DFT results

Cs3La2LuS6 (cesium lanthanum lutetium sulfide) [C2/m] by HSE06 hybrid DFT (remark: doubtful: it includes the strain energy of another functional's geometry) → mixing enthalpy with respect to R-3m CsLuS2 and R-3m CsLaS2 10.47 meV per atom